{"formula": "(1 0 0) Ni7Al surface", "sg": "I4/mmm, no. 139", "case": "slab thickness = 3.5 Å", "xc": "r²SCAN", "surface energy γ [J/m^2]": 2.47}
{"formula": "(1 0 0) Mg2Cd2ZnS5 surface", "sg": "Imm2, no. 44", "case": "slab thickness = 4.0 Å", "xc": "HSE12s+SOC", "remark": "doubtful: it includes the strain energy of another functional's geometry", "surface energy γ [J/m^2]": 0.43}
{"formula": "(1 1 1) NiCd3 surface", "sg": "Pm-3m, no. 221", "case": "slab thickness = 9.5 Å", "xc": "MACE-MPA-0 (machine-learned potential)", "surface energy γ [J/m^2]": 0.50}
{"formula": "(1 1 0) Rh5Cu surface", "sg": "C2/m, no. 12", "case": "slab thickness = 10.2 Å", "xc": "BEEF-vdW", "remark": "doubtful: it includes the strain energy of another functional's geometry", "surface energy γ [J/m^2]": 2.30}